Crystal & Symmetry & Method & Remark & Magnetic moment [μ_B/atom] \\
\hline
Ga2 O7 Ti2 & P2/m & DFT (r2SCAN) & - & 0.0 \\
C1 Ge7 O32 Sr16 & P1 & r2SCANh & - & 0.0 \\
Nb4Fe2N & Fd-3m & DFT (r2SCAN) & - & 0.7 \\
Zr7V(P2O7)8 & P-1 & PBE0 & the magnetic order is undecided & 0.0 \\
B1 Pd3 Sr1 & Pm-3m & DFT (r2SCAN) & - & 0.0 \\
Ni5 Si1 & P4/mmm & DFT (r2SCAN) & the magnetic order is undecided & 0.3 \\
As1 H1 La1 Ni1 & P4/nmm & DFT (r2SCAN) & - & 0.0 \\
β-GaO(OH) & Pmn21 & HSE06+D3 & - & 0.0 \\
H2 In1 La2 & I4/mmm & DFT (r2SCAN) & - & 0.0 \\
N8 Sc3 Ti5 & R-3m & r2SCAN+rVV10 & - & 0.0 \\
La1 Lu23 O48 Sr12 & Cm & DFT (r2SCAN) & - & 0.0 \\
S1 Se3 Zn4 & P-43m & hybrid DFT (HSE06) & - & 0.0 \\
Cu16 S8 Se16 Si7 Sn1 & Pm & r2SCANh & - & 0.0 \\
Al5 Nd1 Ni2 & Immm & DFT (r2SCAN) & 4f moments left out & 0.0 \\
Ba1 Cs7 Ge4 Hg4 Te16 & C2 & HSEsol & - & 0.0 \\
SrSnS3 & Pnma & DFT (r2SCAN) & - & 0.0 \\
half-Heusler MgNiSb & F-43m & r2SCAN+rVV10 & - & 0.0 \\
Al9 Ir2 Sr1 & I41/amd & DFT (r2SCAN) & - & 0.0 \\
RuMo7S16 & Amm2 & r2SCAN+rVV10 & - & 0.0 \\
In1 N2 Y1 & Pna21 & hybrid DFT (HSE06) & - & 0.0 \\
potassium digermanate (K2Ge2O5) & C2/c & r2SCAN+rVV10 & - & 0.0 \\
LaY3O6 & Ia-3 & DFT (PBEsol) & - & 0.0 \\
Ta5 W3 & P4/mmm & DFT (r2SCAN) & - & 0.0 \\
As2 Cs2 Pd1 & Cmcm & DFT (r2SCAN) & - & 0.0 \\